With B3LYP-D4/C-PCM, we obtain for the third intermediate in the aqueous cleavage of the Ge-N bond of Ge(OH)3-NHGe(OH)3 (a cluster model of the oxidised surface of a nitride of Ge) by OH⁻ (3 further explicit waters, etchant at 1 mol/L, associative path; at this point: adduct) a Ge–N distance to the leaving group of 2.246 Å.
With B3LYP-D4/C-PCM, we obtain for the fourth transition state in the aqueous cleavage of the Ge-N bond of Ge(OH)3-NHGeH3 (a cluster model of germanium oxynitride) by F⁻ (3 further explicit waters, etchant at 1 mol/L, associative path; at this point: Ge-N breaks) a Ge–N distance to the leaving group of 2.904 Å and a modulus of the imaginary frequency ω_i of 85 cm-1.
Calculations on gaseous Ge(NMe2)2(OiPr)2 with PBE0-D3(BJ) yield a d(Ge-N), centre to ligand of 1.801 Å, a d(Ge-O), centre to ligand of 1.772 Å, an IAO charge on the central Ge of 1.46 e and a central-atom Ge charge from Bader charge analysis of 2.35 e.
Calculations on the third transition state in the aqueous cleavage of the Ge-N bond of Ge(OH)3-NHGeH3 (a cluster model of germanium oxynitride) by HF2⁻ (3 further explicit waters, etchant at 1 mol/L, associative path; at this point: Ge-N breaks) with B3LYP-D4/C-PCM yield a Ge–N distance to the leaving group of 2.866 Å and a modulus of the imaginary frequency ω_i of 141 cm-1.
With B3LYP-D4/C-PCM, we obtain for the first intermediate in the aqueous cleavage of the Ge-N bond of Ge(OH)3-NHGe(OH)3 (a cluster model of the oxidised surface of a nitride of Ge) by HF2⁻ (3 further explicit waters, etchant at 1 mol/L, associative path; at this point: adduct) a Ge–N distance to the leaving group of 1.830 Å, a new Ge–F bond length of 1.921 Å and an angle between the newly bound group and the leaving group at the reaction center of 91 °.
With B3LYP-D4/C-PCM, we obtain for the second intermediate in the aqueous cleavage of the Ge-N bond of Ge(OH)3-NHGeH3 (a cluster model of germanium oxynitride) by acid hydrolysis with H3O⁺ (3 further explicit waters, etchant at 1 mol/L, associative path; at this point: adduct) a Ge–N distance to the leaving group of 2.051 Å.
With ωB97X-D3(BJ), we obtain for the gas-phase ligand exchange GeCl4 + SiH3N(CH3)2 → GeCl3N(CH3)2 + SiH3Cl a Ge-N distance (new bond, first product) of 1.80 Å, a MBO(Ge–N) for the new bond in the first product of 1.08, a q_Ge (Hirshfeld, product 1) of 0.45 e, a newly formed Si–Cl bond distance in product 2 of 2.05 Å, a Mayer bond order of the new Si-Cl bond in the second product of 1.13 and a Hirshfeld charge on Si in the second product of 0.34 e.
With B3LYP-D4/C-PCM, we obtain for the second intermediate in the aqueous cleavage of the Ge-N bond of Ge(OH)3-NHGe(OH)3 (a cluster model of the oxidised surface of a nitride of Ge) by F⁻ (3 further explicit waters, etchant at 1 mol/L, associative path; at this point: adduct) a Ge–N distance to the leaving group of 2.058 Å, a new Ge–F bond length of 1.862 Å and an angle between the newly bound group and the leaving group at the reaction center of 175 °.
Calculations on the intermediate in the aqueous cleavage of the Ge-N bond of Ge(OH)3-NHGeH3 (a cluster model of germanium oxynitride) by HF with H3O⁺ (3 further explicit waters, etchant at 1 mol/L, its parts already together, associative path; at this point: adduct) with B3LYP-D4/C-PCM yield a Ge–N distance to the leaving group of 2.004 Å, a new Ge–F bond length of 1.880 Å and an angle between the newly bound group and the leaving group at the reaction center of 178 °.
Calculations on the third transition state in the aqueous cleavage of the Ge-N bond of Ge(OH)3-NHGe(OH)3 (a cluster model of the oxidised surface of a nitride of Ge) by H2O2 (keeping its O-O bond) (3 further explicit waters, etchant at 1 mol/L, associative path; at this point: Ge-N breaks) with B3LYP-D4/C-PCM yield a Ge–N distance to the leaving group of 2.844 Å and a modulus of the imaginary frequency ω_i of 56 cm-1.
With B3LYP-D4/C-PCM, we obtain for the third transition state in the aqueous cleavage of the Ge-N bond of Ge(OH)3-NH2 (a cluster model of the oxidised surface of a nitride of Ge) by acid hydrolysis with H3O⁺ (3 further explicit waters, etchant at 1 mol/L, associative path; at this point: Ge-N breaks) a Ge–N distance to the leaving group of 3.052 Å and a modulus of the imaginary frequency ω_i of 140 cm-1.
Calculations on the third transition state in the aqueous cleavage of the Ge-N bond of Ge(OH)3-NHGeH3 (a cluster model of germanium oxynitride) by OH⁻ (3 further explicit waters, etchant at 1 mol/L, associative path; at this point: H transfer) with B3LYP-D4/C-PCM yield a Ge–N distance to the leaving group of 2.107 Å and a modulus of the imaginary frequency ω_i of 863 cm-1.
Calculations on the first transition state in the aqueous cleavage of the Ge-N bond of Ge(OH)3-NHGeH3 (a cluster model of germanium oxynitride) by OH⁻ (3 further explicit waters, etchant at 1 mol/L, associative path; at this point: Ge-O forms and H transfer) with B3LYP-D4/C-PCM yield a Ge–N distance to the leaving group of 1.849 Å, a modulus of the imaginary frequency ω_i of 223 cm-1, a forming Ge–O bond distance of 2.238 Å and an entering group–reaction centre–leaving group angle of 87 °.
With PBE0-D3(BJ), we obtain for gaseous Ge(NMe2)4 a d(Ge-N), centre to ligand of 1.830 Å, an IAO charge on the central Ge of 1.30 e and a central-atom Ge charge from Bader charge analysis of 2.19 e.
Calculations on gaseous Ge(NHMe)4 (name: tetrakis(methylamino)germane) with ωB97X-D3(BJ) yield a r(Ge-N) (center to ligand) of 1.829 Å, a smallest angle between two Ge–N bonds at the same Ge atom of 103 ° and a largest angle subtended at Ge by two N atoms of 121 °.
Calculations on the third intermediate in the aqueous cleavage of the Ge-N bond of Ge(OH)3-NH2 (a cluster model of the oxidised surface of a nitride of Ge) by OH⁻ (3 further explicit waters, etchant at 1 mol/L, associative path; at this point: adduct) with B3LYP-D4/C-PCM yield a Ge–N distance to the leaving group of 2.139 Å.
Calculations on the second transition state in the aqueous cleavage of the Ge-N bond of Ge(OH)3-NH2 (a cluster model of the oxidised surface of a nitride of Ge) by water (3 further explicit waters, in pure water, associative path; at this point: Ge-N breaks) with B3LYP-D4/C-PCM yield a Ge–N distance to the leaving group of 2.935 Å and a modulus of the imaginary frequency ω_i of 94 cm-1.
Calculations on gaseous Ge(NMe2)2 (name: bis(dimethylamido)germanium) with ωB97X-D3(BJ) yield a r(Ge-N) (center to ligand) of 1.840 Å and a N–Ge–N valence angle of 102 °.